DFT results

1. CuNaS (Cmcm): r2SCAN+rVV10 with independent particles and HSE06's gap, where absorption reaches 1 per μm (remark: by direct transitions alone, 0.28 eV above the indirect gap) photon energy at which the absorption coefficient reaches 1 μm⁻¹ 2.14 eV